Simulation summary

| Formula | Method | Remark | Areal energy of the APB, μ_Al equal to the energy per atom of elemental Al [J m⁻²] |
|---|---|---|---|
| Rh-rich APB on (1 1 1) with R = 1/2[1 $\bar{1}$ 1] in CsCl-type RhAl | RPBE | not checked against measurements | 2.765 |